DFT results

Crystal; Space group; Case; Method; Remark; Result; lab value
NaIr3B; P6/mmm; -; DFT-LDA; -; ΔH_f 0.06 eV/atom; -
ZrZn₂Si; P4/mmm; on the lattice of TiZn2Si; r2SCAN+D3(BJ)-ATM; -; "ρλ figure of merit for basal-plane transport 12.19 10⁻¹⁶ Ω m²; c-axis resistivity–mean free path product 17.94 10⁻¹⁶ Ω m²"; -
WPtS₂Se₂; C2/m; -; HSE; -; calculated electronic band gap 0.00 eV; -
MgCdGe₂As₄; I4̄; -; PET-OMat-S (machine-learned potential); -; bulk modulus 50 GPa; -
Mo; Pm3̄n; -; GGA-PBEsol; -; "N(E) within ~0.2 eV of E_F 0.571 states/eV per atom; isotropic shear modulus μ (Hill approximation) 104.0 GPa; polycrystalline Young's modulus (Hill) 277.1 GPa; elastic tensor component C11 517.1 GPa; elastic tensor component C12 153.3 GPa; elastic tensor component C44 70.24 GPa"; Mo (Im-3m): shear modulus = 126 GPa (polycrystal, 293 K), Young's modulus = 325 GPa (293 K)
Sr₆AsN; C2/m; -; r²SCAN; without LO-TO splitting; maximum zone-center phonon frequency (no LO-TO splitting) 269 cm^-1; -
MoP; P6̄m2; +1% biaxial strain in the (0001) plane; r²SCAN; -; electrical resistivity at 300 K 11.7 uOhm cm; -
TlCl₂Br; Cm; at 3 GPa; HSE06+D3; -; calculated minimum direct band gap 2.970 eV; -